* amorphous InGaZnO4, In atom (with a share of the trapped electrons; neighbours O at 2.08, 2.19, 2.27 and 2.47 Å; nearest metal In at 2.82 Å; 1.87 Å from the defect) at an O vacancy (charge 0; the missing O was bonded to 3 In and 1 Ga; nearest metals In at 1.9 Å, In at 2.0 Å, In at 2.5 Å, Ga at 2.5 Å and Ga at 2.9 Å): DFT-r2SCAN (remark: not checked against measurements; a learned potential made the glass; with the core hole its sign may differ) In 1s binding energy shift in the initial-state approximation, relative to the In mean in the pristine film 0.14 eV, initial-state In 1s core-level shift (CLS) from the same atom's binding energy in the pristine structure -0.27 eV
* one Re atom on free-standing monolayer 1H-MoS2 with two neighbouring empty S columns: rev-vdW-DF2 on r²SCAN+rVV10 geometries (remark: the same calculation in r2SCAN+rVV10 missed its lab check; a second code binds it more weakly) binding energy at the most stable site, relative to the free atom (positive = bound) 6.01 eV, transition-state energy relative to the isolated atom, for passage through the sheet -4.15 eV
* the reaction Al(CH3)Br* → Al(CH3)* + Br* on Al-terminated Al3Ta(110): r²SCAN+rVV10//rev-vdW-DF2 (remark: this method puts whole depositions too far uphill) energy change of the surface reaction, each species adsorbed on its own 0.47 eV
* face-centred cubic Rh(111) / O / face-centred cubic Rh(111) stack with O at 28.4 × 10¹⁴ cm⁻², stack order from bottom to top, close-packed directions parallel, twin-related electrodes: r²SCAN + Landauer transport (remark: this method missed its lab check on sharp joins of pure metals; an idealized interface; it has moments that may be an artifact) areal resistance 5.23 fΩ m², mean electron reflectivity 91.9 %, areal Landauer conductance 0.1759 ×10¹⁵ S/m²
* FSG (SiOF) with 7 at.% F (modeled as Si36F8O68), reaction Si-O + HCl → Si-Cl + H-O of one molecule with one Si-O bond, at one typical 1.62 Å bond of the attacked SiO4 unit, leaving O shared by 2 Si with a bond angle of 142°, transition-state values: r²SCAN+rVV10 (remark: the glass is a bond-switching model; the highest of 2 saddles) atoms-in-molecules (AIM) charge on the Si undergoing attack 3.24 e, QTAIM charge of the leaving O atom -1.55 e, Bader charge q of the Cl from the incoming molecule -0.64 e, Bader charge on the transferred H atom 0.60 e
* gas-phase EI fragmentation WFCl2 + e⁻ → [WFCl]⁺ + Cl + 2e⁻: ωB97M-V//ωB97X-D3(BJ) (remark: not checked against measurements) thermochemical onset at 0 K 12.55 eV
* aqueous cleavage of the Si-O bond of Si(OH)2-O in the ring Si(OH)2O(Si(OH)2O) (a cluster model of strained SiO2) by OH⁻, associative pathway, 3 additional explicit waters, etchant concentration 1 mol/L: B3LYP-D4/C-PCM (remark: this method missed its lab check) free-energy increase ΔG at 25 °C between the two states identified by ωB97M-V as setting the barrier 49.8 kJ mol⁻¹
* the reaction Si3H8* → SiH3SiH2* + SiH3* on Si-terminated tetragonal WSi2(112): r²SCAN+rVV10//rev-vdW-DF2 (remark: not checked against measurements) energy change of the surface reaction, each species adsorbed on its own -1.58 eV
* rock salt-type ZnO:Mg (25% of cations), unstressed, disorder represented by a single Zn36Mg12O48 quasirandom cell: DFT-r2SCAN (remark: the same calculation in r2SCAN+rVV10 missed its lab check) energy relative to the wurtzite-type (B4) structure 100.8 meV per formula unit
* AlAs [F-43m], extrinsic stacking fault on (111), repeated every 52 Å: DFT-r2SCAN (remark: not checked against measurements; a shift away from the gap comes only from the repetition) calculated band gap reduction -0.009 eV, ΔE_v relative to the perfect crystal 0.020 eV, ΔE_c relative to the perfect crystal (positive = higher in energy) 0.029 eV
* Co at the (10-12)[1-210] symmetric tilt grain boundary of hcp Ru, 1 solute atom per 0.69 nm²: DFT-r2SCAN (remark: only its sign was checked against measurements) change in Griffith work of interfacial separation per solute atom (Rice-Wang, negative if embrittling), solute at the energetically preferred site on either fracture surface -0.11 eV, change in ideal work of separation per area, solute in its most stable free-surface site on either side -0.03 J/m²
* TiO2/SnO2 superlattice (rutile phase, (110) stacking), 1 and 3 cation planes in turn, stress-free, space group Pm, the ideal rutile cell's axes a ≤ b, single domain at 0 K and fixed strain: r²SCAN+rVV10 with PBEsol's Born charges and ε∞ (remark: this method missed its lab check; undoped rutile TiO2 comes out much too soft) mean out-of-plane relative permittivity over a field sweep of ±1 MV cm⁻¹ 15.7, change in cross-plane polarization from 0 to 1 MV/cm 1.31 μC/cm2, capacitive energy density with an electric field of 1 MV/cm across the layers 0.65 J/cm³